Simulation summary

formula  case  method  remark  initial-state O 1s binding-energy shift (relative to its element's mean in the defect-free film) [eV]  initial-state O 1s binding-energy shift (relative to the same atom without the defect) [eV]
amorphous In-Ga mixed oxide with a molar In-to-Ga ratio of 1:2  O atom (bonded to 2 In and 1 Ga; 3.94 Å from the defect) at interstitial H (charge +1; as a hydroxyl; nearest metals Ga at 2.3 Å, In at 2.4 Å, In at 2.6 Å, Ga at 2.7 Å and In at 2.9 Å)  r2SCAN  not checked against measurements; a learned potential made the glass; without the cell's charged background, about 0.2 eV higher per unit of positive charge; with the core hole its sign may differ  -0.09  0.24